- AlCoMn$_2$ (space group F-43m, no. 216), Zn on the Mn site ($\mathrm{Zn_{Mn}}$) (next to 4 Co and 4 Mn), 1-in-16 replacement: HSE06 (remark: doubtful: the moment doesn't fit the electron count, so bands are partly filled on this k-mesh) computed highest occupied to lowest unoccupied eigenvalue gap 0.000 eV, net magnetic moment of the simulation cell (spin only) 64 μB, maximum local spin moment 3.798 μB
- In$_3$AsSSe$_2$ (space group Pmn2$_1$, no. 31), (100) facet, film 6.2 angstroms in thickness: HISS (remark: doubtful: it includes the strain energy of another functional's geometry) surface formation energy 0.5 J/m²
- Zn$_5$La$_4$Ca (space group P4/mmm, no. 123), (110) facet, film 10.4 angstroms in thickness: BLYP electronic density of states near the Fermi level (within about 0.2 eV) 0.845 states/eV per atom
- AlTa$_3$ (space group Cmcm, no. 63), (001) facet, film 4.7 angstroms in thickness: r²SCAN+SOC electronic density of states near the Fermi level (within about 0.2 eV) 1.155 states/eV per atom